ordered LaPd2Sb1.5As0.5 (space group P-4m2, No. 115) | r2SCAN | permittivity at 633 nm (ε1) 2.5 | permittivity at 633 nm (ε2) 15
ScPt6Ga (space group P4/mmm) | r2SCAN | permittivity at 633 nm (ε1) 7.7 | permittivity at 633 nm (ε2) 29
SmAlGe (space group I41md, No. 109) | r2SCAN | permittivity at 633 nm (ε1) 2.0 | permittivity at 633 nm (ε2) 21
Y6In2BO (space group Fm-3m, No. 225) | r2SCAN | permittivity at 633 nm (ε1) 7.9 | permittivity at 633 nm (ε2) 17
Sc2NiS (space group Cmcm, No. 63) | r2SCAN | permittivity at 633 nm (ε1) -2.4 | permittivity at 633 nm (ε2) 12
NdNiAl4 (space group Cmcm) | r2SCAN | permittivity at 633 nm (ε1) 1.1 | permittivity at 633 nm (ε2) 23
Mg4PdPt15 (space group P4/mmm, No. 123) | r2SCAN | permittivity at 633 nm (ε1) -14 | permittivity at 633 nm (ε2) 22
TiCrC (space group P-62m, No. 189) | r2SCAN | permittivity at 633 nm (ε1) 12 | permittivity at 633 nm (ε2) 31
Ca2Au3InAl4 (space group P-4m2, No. 115) | r2SCAN | permittivity at 633 nm (ε1) -8.2 | permittivity at 633 nm (ε2) 14
CaMg2Au2In2 (space group R-3m, No. 166) | r2SCAN | permittivity at 633 nm (ε1) -7.1 | permittivity at 633 nm (ε2) 8.7
Ba2AuZnSn2 (space group P-6m2, No. 187) | r2SCAN | permittivity at 633 nm (ε1) -2.8 | permittivity at 633 nm (ε2) 16
MgAg6In2 (space group P42/mnm, No. 136) | r2SCAN | permittivity at 633 nm (ε1) -16 | permittivity at 633 nm (ε2) 15
Ti5C4N (space group R-3m, No. 166) | r2SCAN | permittivity at 633 nm (ε1) 12 | permittivity at 633 nm (ε2) 17
TmRu3B2 (space group P6/mmm) | r2SCAN | permittivity at 633 nm (ε1) -3.9 | permittivity at 633 nm (ε2) 17
Mg4InSn3 (space group Pmmm, No. 47) | r2SCAN | permittivity at 633 nm (ε1) -11 | permittivity at 633 nm (ε2) 20
Y2ZnGa3 (space group Pmm2, No. 25) | r2SCAN | permittivity at 633 nm (ε1) -0.22 | permittivity at 633 nm (ε2) 13
SrPd6As2 (space group P4/mmm, No. 123) | r2SCAN | permittivity at 633 nm (ε1) -5.0 | permittivity at 633 nm (ε2) 16
Y2AuZn3 (space group Fmmm, No. 69) | r2SCAN | permittivity at 633 nm (ε1) -8.4 | permittivity at 633 nm (ε2) 11
Y6Zn2Ga (space group Immm, No. 71) | r2SCAN | permittivity at 633 nm (ε1) -6.2 | permittivity at 633 nm (ε2) 17
Ca2Rh2In3 (space group C2/m) | r2SCAN | permittivity at 633 nm (ε1) -2.0 | permittivity at 633 nm (ε2) 16
Pd2TiSb (space group P4/mmm) | r2SCAN | permittivity at 633 nm (ε1) 7.9 | permittivity at 633 nm (ε2) 15
ordered Sc3CSe1.5S0.5 (space group C2/m, No. 12) | r2SCAN | permittivity at 633 nm (ε1) 9.8 | permittivity at 633 nm (ε2) 3.6
Ti3Co2Ga (space group P4/mmm, No. 123) | r2SCAN | permittivity at 633 nm (ε1) 10 | permittivity at 633 nm (ε2) 21
Hf4N3S (space group P63/mmc, No. 194) | r2SCAN | permittivity at 633 nm (ε1) -11 | permittivity at 633 nm (ε2) 25